Simulation summary

With r²SCAN, we obtain for the (110) surface of TiRe in Pm-3m a work function Φ of 4.73 eV.

With r²SCAN, we obtain for orthorhombic AlCu₂Sr₂(1 0 0) surface in #71 a work function Φ of 2.18 eV.

Calculations on cubic Ga₄Mn(4 1 1) surface in #229 with r²SCAN yield a work function Φ of 4.19 eV.

With r²SCAN, we obtain for trigonal ScGe₄Te₂(0001) surface in #164 a work function Φ of 5.54 eV.

With r²SCAN, we obtain for cubic IrOsTiMg(2 1 0) surface in #216 a work function Φ of 4.26 eV.

Calculations on tetragonal Zr₂Si(3 1 2) surface in #140 with r2SCAN+rVV10 yield a work function Φ of 3.77 eV.

Calculations on the (0001) surface of Mo2N3 in P-3m1 with r2SCAN+rVV10 yield a work function Φ of 7.06 eV.

Calculations on trigonal PtPdBa₂(0001) surface in #164 with r²SCAN yield a work function Φ of 2.66 eV.

With r2SCAN+rVV10, we obtain for the (100) surface of RaTaO3 in Pm-3m a work function Φ of 1.93 eV.

With r²SCAN, we obtain for the (111) surface of FeB in Cmcm a work function Φ of 5.03 eV. Experiment gives FeB (Pnma) a work function of 3.6 eV.

With r2SCAN+D4, we obtain for the (041) surface of TiTe5 in Cmcm a work function Φ of 4.64 eV.

With r²SCAN, we obtain for orthorhombic Y₂LaS₄(0 2 3) surface in #63 a work function Φ of 3.51 eV.